Simulation summary

Crystal	Case	Functional	Remark	Result
isolated slab with 6 metal-atom layers built from bulk P21/c Hf0.5Zr0.5O2 in the (111) orientation	Hf–Zr plane-alternated film, bare, 2 La_Hf and 1 V_O per cell of area 49 Å², dopants in the middle layers	r²SCAN+rVV10	not checked against measurements	dopant-induced mean bond-vector change of cation layer 1 (counted from each surface and averaged over both faces) 0.10 Å; dopant-induced mean bond-vector change of cation layer 2 (counted from each surface and averaged over both faces) 0.19 Å; dopant-induced mean bond-vector change of cation layer 3 (counted from each surface and averaged over both faces) 0.46 Å
unsupported (010) nanosheet comprising 6 cationic layers of orthorhombic Pca21-HfO2	polar axis c, 2×1 cell, bare, doped with 1 Si for Hf per 53 Å² cell, dopants in the second cation layer at the face with the higher vacuum level before doping	r²SCAN+rVV10	not checked against measurements	mean change on doping in the bond vectors of cation layer 1, counted from the face with the higher vacuum level before doping 0.11 Å; mean change on doping in the bond vectors of cation layer 2, counted from the face with the higher vacuum level before doping 0.18 Å; mean change on doping in the bond vectors of cation layer 3, counted from the face with the higher vacuum level before doping 0.12 Å; mean change on doping in the bond vectors of cation layer 4, counted from the face with the higher vacuum level before doping 0.04 Å; mean change on doping in the bond vectors of cation layer 5, counted from the face with the higher vacuum level before doping 0.02 Å; mean change on doping in the bond vectors of cation layer 6, counted from the face with the higher vacuum level before doping 0.01 Å
a free-standing (101) film of 6 cation layers cut from tetragonal (P42/nmc) Hf0.5Zr0.5O2	indexed on a 3.6 × 3.6 × 5.2 Å cell, Hf and Zr in alternate planes, bare, doped with 1 Y for Hf and 1 interstitial H per 45 Å² cell, dopants in the middle layers	r²SCAN+rVV10	not checked against measurements; the doped film is only metastable	dopant-induced mean bond-vector change of cation layer 1 (counted from each surface and averaged over both faces) 0.12 Å; dopant-induced mean bond-vector change of cation layer 2 (counted from each surface and averaged over both faces) 0.11 Å; dopant-induced mean bond-vector change of cation layer 3 (counted from each surface and averaged over both faces) 0.22 Å
isolated slab with 6 metal-atom layers built from bulk P21/c Hf0.5Zr0.5O2 in the (001) orientation	alternate Hf and Zr planes, 2×1 cell, no passivation, 1 Mg for Hf and 1 V_O per 53 Å² of cell area, dopants just beneath the outermost cation layer of the face with the lower vacuum level before doping	r²SCAN+rVV10	not checked against measurements	mean change on doping in the bond vectors of cation layer 1, counted from the face with the higher vacuum level before doping 0.03 Å; mean change on doping in the bond vectors of cation layer 2, counted from the face with the higher vacuum level before doping 0.04 Å; mean change on doping in the bond vectors of cation layer 3, counted from the face with the higher vacuum level before doping 0.08 Å; mean change on doping in the bond vectors of cation layer 4, counted from the face with the higher vacuum level before doping 0.20 Å; mean change on doping in the bond vectors of cation layer 5, counted from the face with the higher vacuum level before doping 0.65 Å; mean change on doping in the bond vectors of cation layer 6, counted from the face with the higher vacuum level before doping 0.75 Å
6-cation-layer free-standing (10-10) slab of hexagonal wurtzite AlN (P63mc)	1 Y_Al in a bare 3×2 cell of 92 Å², dopants in the first subsurface cation layer	r²SCAN+rVV10	not checked against measurements	average bond-vector distortion on doping, cation layer 1 counted from the dopant side 0.11 Å; average bond-vector distortion on doping, cation layer 2 counted from the dopant side 0.09 Å; average bond-vector distortion on doping, cation layer 3 counted from the dopant side 0.02 Å; average bond-vector distortion on doping, cation layer 4 counted from the dopant side 0.01 Å; average bond-vector distortion on doping, cation layer 5 counted from the dopant side 0.00 Å; average bond-vector distortion on doping, cation layer 6 counted from the dopant side 0.00 Å
free-standing (101) slab of tetragonal (P42/nmc) Hf0.5Zr0.5O2 with 6 cation layers	(hkl) relative to a 3.6 Å × 3.6 Å × 5.2 Å cell, planes alternately Hf and Zr, adsorbate-free, 1 Be on Hf sites with 1 V_O per 45 Å² cell, dopants one cation layer below the surface	r²SCAN+rVV10	not checked against measurements; the doped film is only metastable	average bond-vector distortion on doping, cation layer 1 counted from the dopant side 0.53 Å; average bond-vector distortion on doping, cation layer 2 counted from the dopant side 0.55 Å; average bond-vector distortion on doping, cation layer 3 counted from the dopant side 0.22 Å; average bond-vector distortion on doping, cation layer 4 counted from the dopant side 0.07 Å; average bond-vector distortion on doping, cation layer 5 counted from the dopant side 0.02 Å; average bond-vector distortion on doping, cation layer 6 counted from the dopant side 0.03 Å
a free-standing (-111) film of 6 cation layers cut from monoclinic (P21/c) HfO2	bare, doped with 2 Lu for Hf and 1 O vacancy per 44 Å² cell, dopants in the second cation layer	r²SCAN+rVV10	not checked against measurements; includes a move of the O vacancy to the surface	average bond-vector distortion on doping, cation layer 1 counted from the dopant side 0.82 Å; average bond-vector distortion on doping, cation layer 2 counted from the dopant side 0.37 Å; average bond-vector distortion on doping, cation layer 3 counted from the dopant side 0.15 Å; average bond-vector distortion on doping, cation layer 4 counted from the dopant side 0.08 Å; average bond-vector distortion on doping, cation layer 5 counted from the dopant side 0.04 Å; average bond-vector distortion on doping, cation layer 6 counted from the dopant side 0.03 Å
free-standing β-Ga2O3 (100) slab (C2/m phase) with 6 cation layers	Miller-indexed on a 12.2 × 3.0 × 5.8 Å cell, 2×1 surface supercell, no adsorbates, 1 Sc replacing Ga per 35 Å² cell in the outermost cation layer	r²SCAN+rVV10	not checked against measurements	average bond-vector distortion on doping, cation layer 1 counted from the dopant side 0.08 Å; average bond-vector distortion on doping, cation layer 2 counted from the dopant side 0.02 Å; average bond-vector distortion on doping, cation layer 3 counted from the dopant side 0.01 Å; average bond-vector distortion on doping, cation layer 4 counted from the dopant side 0.00 Å; average bond-vector distortion on doping, cation layer 5 counted from the dopant side 0.00 Å; average bond-vector distortion on doping, cation layer 6 counted from the dopant side 0.00 Å